Calculated properties

HSE06 run on tetragonal Ni₇GaP₂ in I4/mmm, neutral missing Ni atom (12-fold site), 50-atom cell finished: density of states within about 0.4 eV of the Fermi level = 0.300 states/eV per atom
HSE06 run on Ba2Ag3ZnAl4 in P-4m2, neutral Ba vacancy, 40-atom cell finished: density of states within about 0.4 eV of the Fermi level = 0.499 states/eV per atom
rev-vdW-DF2 run on monoclinic Y₃GeTe₂ in C2/m, Hf replacing Y (site 2 of 2), 1 in 18 finished: density of states within about 0.4 eV of the Fermi level = 0.354 states/eV per atom
PBEsol run on orthorhombic Ba₂Pt₃PdGa₄ in C222, neutral Pt-on-Ga antisite (site 2 of 3), 30-atom cell finished: density of states within about 0.4 eV of the Fermi level = 0.502 states/eV per atom
optB86b-vdW run on tetragonal Ag₂CuSbS₄ in I4̄2m, Te replacing S, 1 in 16 finished: density of states within about 0.4 eV of the Fermi level = 0.224 states/eV per atom
r2SCAN run on monoclinic Ti₁₀PdPt in C2/m finished: density of states within about 0.4 eV of the Fermi level = 1.284 states/eV per atom, shear modulus (Hill average) = 42.64 GPa, Young's modulus (Hill average) = 115.7 GPa, highest zone-centre vibration of the computed cell = 280.7 cm⁻¹, Poisson's ratio (Hill average) = 0.357, longitudinal speed of sound in a polycrystal = 5.396 km/s
r2SCAN+SOC run on orthorhombic CaLa₃Te₄ in Cmmm finished: density of states within about 0.4 eV of the Fermi level = 0.600 states/eV per atom
MGGAC run on MoVS3Se in Pmm2, Bi substituting for S (site 2 of 3), 1 in 12 finished: density of states within about 0.4 eV of the Fermi level = 0.492 states/eV per atom
HSE06 run on tetragonal Ta₂Ir₂Au in P4/mbm finished: density of states within about 0.4 eV of the Fermi level = 0.424 states/eV per atom, shear modulus (Hill average) = 85.39 GPa, Young's modulus (Hill average) = 230.1 GPa, elastic constant C11 = 318.1 GPa, elastic constant C12 = 228.4 GPa, elastic constant C13 = 184.8 GPa
PBEsol run on PdAlPb in F-43m finished: density of states within about 0.4 eV of the Fermi level = 0.339 states/eV per atom
PBEsol run on TiSe in P-6m2, I substituting for Se, 1 in 18 finished: density of states within about 0.4 eV of the Fermi level = 0.430 states/eV per atom
r2SCAN run on La2Pd4Ga3Si in C222, Hg substituting for Ga (4-fold site), 1 in 9 finished: density of states within about 0.4 eV of the Fermi level = 0.532 states/eV per atom
r2SCAN run on L12 Ni3Fe in Pm-3m, Rh substituting for Fe, 1 in 8 finished: density of states within about 0.4 eV of the Fermi level = 0.706 states/eV per atom, spin polarisation near the Fermi level = -63.80 %, net spin moment of the cell = 40.49 μB, largest spin moment on one atom = 3.237 μB
HSE06 run on monoclinic La₆In₂Au₁₀Ag₃Ga₉ in C2, middle pair finished: density of states within about 0.4 eV of the Fermi level = 0.426 states/eV per atom
PBEsol run on tetragonal Ca₅Mg in P4/mmm finished: density of states within about 0.4 eV of the Fermi level = 1.119 states/eV per atom
optB86b-vdW run on 1T-NbSe₂, Y replacing Nb, 1 in 9 finished: density of states within about 0.4 eV of the Fermi level = 0.548 states/eV per atom
WC run on ZrTa3V8 in P3m1 finished: density of states within about 0.4 eV of the Fermi level = 1.181 states/eV per atom
vdW-DF3-opt2 run on trigonal TiMoSe₃Te in P3m1 finished: density of states within about 0.4 eV of the Fermi level = 0.398 states/eV per atom
r2SCAN run on orthorhombic ScZrTiNbC₄ in Imma finished: density of states within about 0.4 eV of the Fermi level = 0.165 states/eV per atom, energy of mixing from ScZr2NbC4 and ScTi2NbC4 in the Imma structure = 38.62 meV/atom
HSE06 run on monoclinic Zr₅TiN₆ in C2/m, neutral missing Zr atom (site 3 of 3), 36-atom cell finished: density of states within about 0.4 eV of the Fermi level = 0.256 states/eV per atom
r2SCAN run on SrLa4Mg in P4/mmm finished: density of states within about 0.4 eV of the Fermi level = 1.303 states/eV per atom
r2SCAN run on triclinic Pd₁₃Sn₂ in P1̄, neutral missing Sn atom, 30-atom cell finished: density of states within about 0.4 eV of the Fermi level = 1.151 states/eV per atom
vdW-DF run on Zr16Zn15Cu in Fm-3m finished: density of states within about 0.4 eV of the Fermi level = 0.616 states/eV per atom
mBEEF run on orthorhombic Sr₂AuAg₃Al₄ in C222 finished: density of states within about 0.4 eV of the Fermi level = 0.459 states/eV per atom
rev-vdW-DF2 run on Sr2Ag3InGa4 in P-4m2, neutral Sr vacancy, 30-atom cell finished: density of states within about 0.4 eV of the Fermi level = 0.486 states/eV per atom
r2SCAN run on CaAu10Ag2 in P-1, neutral Au-on-Ag antisite, 26-atom cell finished: density of states within about 0.4 eV of the Fermi level = 0.234 states/eV per atom
MS-B86bl run on monoclinic TaVMo₈Si₆ in C2, neutral missing Si atom (next to 8 Mo, 1 Ta and 1 V), 32-atom cell finished: density of states within about 0.4 eV of the Fermi level = 0.636 states/eV per atom
vdW-DF2 run on cubic Cr₂GaSe₄ in Fd3̄m finished: density of states within about 0.4 eV of the Fermi level = 0.409 states/eV per atom, spin polarisation near the Fermi level = 10.16 %, largest spin moment on one atom = 2.999 μB
r2SCAN-L run on monoclinic Pt₇Ag₅ in P2/m, neutral Ag-on-Pt antisite (next to 5 Ag and 7 Pt), 24-atom cell finished: density of states within about 0.4 eV of the Fermi level = 0.751 states/eV per atom
PBEsol run on hexagonal Ca₂PdCuP₂ in P6̄m2 finished: density of states within about 0.4 eV of the Fermi level = 0.346 states/eV per atom
N12 run on MnCu3Te4 in P-43m finished: density of states within about 0.4 eV of the Fermi level = 0.524 states/eV per atom, spin polarisation near the Fermi level = 40.51 %, largest spin moment on one atom = 2.623 μB, magnetocrystalline anisotropy (positive for an easy axis) = 0.000 meV/atom, magnetocrystalline anisotropy per volume (positive for an easy axis) = 0.000 MJ/m³, orbital moment of the most magnetic element = 0.114 μB
OFR2 run on tetragonal Ni₅InTe in P4/mmm, Se replacing Te, 1 in 4 finished: density of states within about 0.4 eV of the Fermi level = 0.629 states/eV per atom